Calculated properties

* As4MgRu6 in P-6m2, #187: r²SCAN unscreened intraband plasma energy 3.05 eV, minimum unscreened plasma energy over polarizations 2.63 eV, energy of the lowest plasmon mode 21.93 eV, opaque-surface solar absorptance α_sol 45 %, light transmittance τv of a 10 nm layer 26 %, hyperbolic spectral bandwidth Δ(ħω) 0.00 eV
* CaIrO3 in Cmcm, #63: r²SCAN Ir 5d PDOS per atom integrated over occupied states 6.8, normalized first moment of the occupied Ir 5d projected density of states about EF -3.64 eV, O 2p PDOS per atom integrated over occupied states 5.0, normalized first moment of the occupied O 2p projected density of states about EF -4.50 eV